First-principles data

r2SCAN run on ScCuGa2 (Cmcm), (001) surface, 9.5 Å film finished: electronic density of states near the Fermi level (within about 0.2 eV) = 0.452 states/eV per atom